Calculated properties

HSEsol gives a (001)-oriented slab of Cu<sub>2</sub>AuPd<sub>2</sub> (~9 Å slab cut parallel to {110} of the tetragonal parent structure, with Zn occupying the outermost Pd sites) an electron work function of 4.12 eV. HSE06 gives the TaTi<sub>3</sub>(100) surface (space group Imm2) (4.2-Å-thick slab) an electron work function of 3.46 eV. r2SCAN+rVV10 predicts that the (10-10) surface of V5Cr (space group P63/mmc) (12.8 Å film) has an electron work function of 4.36 eV. r2SCAN+SOC gives the (100) surface of Hf8Sn (space group I4/mmm) (9.5 Å film) an electron work function of 3.55 eV. optB88-vdW predicts that the TiHf<sub>5</sub>N<sub>5</sub>(100) surface (space group C2/m) (9.4-Å-thick slab) has an electron work function of 3.61 eV. r2SCAN+rVV10 predicts that the AlFeGe(001) surface (space group P4/nmm) (10.9-Å-thick slab) has an electron work function of 4.12 eV. r2SCAN+SOC predicts that the MoZrHf(100) surface (space group I4mm) (6.7-Å-thick slab) (remark: doubtful: the cells may differ in a second way, such as a distortion that only some of them made, so their differences needn't come from the stated change) has an electron work function of 3.44 eV. HSE06 predicts that the (110) surface of Zr5NO2 (space group C2/c) (9.8 Å film) has an electron work function of 3.12 eV. HSE06 gives the Zr<sub>2</sub>B(11-20) surface (space group R3m) (7.9-Å-thick slab) (remark: doubtful: the cells may differ in a second way, such as a distortion that only some of them made, so their differences needn't come from the stated change) an electron work function of 3.16 eV. PBEsol predicts that the AuPd<sub>3</sub>(100) surface (space group I4/mmm) (5.9-Å-thick slab) has an electron work function of 5.29 eV. r2SCAN predicts that the Al<sub>4</sub>GaPt(110) surface (space group I4<sub>1</sub>/amd) (10.5-Å-thick slab) has an electron work function of 4.56 eV. SCAN+rVV10 gives a (110)-oriented slab of indium antimonide (roughly 8 Å in thickness, outermost Sb sites occupied by N) an electron work function of 4.47 eV. PBEsol gives the Rh<sub>6</sub>Mn<sub>2</sub>B(111) surface (space group Fm-3m) (13.4-Å-thick slab) an electron work function of 5.08 eV. SCAN+rVV10 predicts that the Bi<sub>2</sub>La<sub>3</sub>S(11-20) surface (space group P-3m1) (8.9-Å-thick slab) (remark: doubtful) has an electron work function of 3.33 eV. r2SCAN+SOC predicts that the AlIr<sub>2</sub>ZrCa(100) surface (space group I-4m2) (6.3-Å-thick slab) has an electron work function of 3.71 eV. AM05 gives the (110) surface of Pt4AuCu (space group P4/mmm) (7.8 Å film) (remark: doubtful) an electron work function of 5.38 eV. HSE06 predicts that the V<sub>2</sub>TaN(001) surface (space group C2/m) (11.2-Å-thick slab) (remark: doubtful: this k-mesh is coarse for a metal) has an electron work function of 3.73 eV. AM05 predicts that the (11-20) surface of SrAu3 (space group R-3m) (7.0 Å film) (remark: doubtful) has an electron work function of 3.71 eV. r2SCAN+D3(BJ)+SOC gives a two-dimensional crystal of Ta<sub>2</sub>Se (space group P4/nmm) (1-layer) an electron work function of 3.67 eV. r2SCAN predicts that the CuNi<sub>2</sub>(001) surface (space group I4<sub>1</sub>/amd) (20.9-Å-thick slab) has an electron work function of 4.82 eV. PBEsol gives the Zn<sub>2</sub>PtTa(110) surface (space group P4mm) (6.0-Å-thick slab) an electron work function of 4.60 eV. PBEsol gives a (100)-oriented slab of Zn<sub>5</sub>Pd<sub>2</sub> (roughly 13 Å in thickness, outermost Zn sites occupied by Hg) an electron work function of 4.51 eV. HSE06 predicts that the Mo<sub>5</sub>Ta<sub>2</sub>(0001) surface (space group R-3m) (6.4-Å-thick slab) has an electron work function of 4.02 eV. r2SCAN gives the Zn<sub>2</sub>BaAsSb(100) surface (space group P4/nmm) (4.8-Å-thick slab) an electron work function of 3.89 eV.